Calculated properties

With ωB97M-V//ωB97X-D3(BJ), we obtain for the gas-phase dissociative ionization e⁻ + As(OH)3 → As(OH)2⁺ + OH + 2 e⁻ (remark: not checked against measurements) a thermochemical threshold energy at 0 K of 11.35 eV.

With ωB97M-V//ωB97X-D3(BJ), we obtain for gas-phase negative ion formation via e⁻ + WH₂Cl₃ → WH₂Cl₂⁻ + Cl (remark: not checked against measurements; a structure keeps a stray imaginary mode) a thermochemical threshold energy at 0 K of 1.67 eV.